Calculated properties

When an In atom (neighbours O at 2.07, 2.08, 2.09, 2.16 and 2.57 Å; nearest metal Zn at 3.03 Å; 3.21 Å from the defect) at interstitial H (charge +1; as a hydroxyl; nearest metals Ga at 2.3 Å, Ga at 2.5 Å, In at 3.2 Å, Ga at 3.4 Å and In at 3.5 Å) in amorphous InGaZnO4 (cooled at 270 K/ps) is calculated with LAK on r2SCAN geometries (remark: such values missed their lab check, which had only other elements; a learned potential made the glass; includes a lasting rearrangement of the glass), the quadrupole coupling C_Q of ¹¹⁵In is 313 MHz and the field-gradient asymmetry η is 0.62.